Computed values

Formula, Space group, Theory, Calculated band gap [eV]
orthorhombic Hf₂CoSn₃, #65, WC, 0.0
BaSrAgAuO4, P-1, DFT-HSE06, 2.1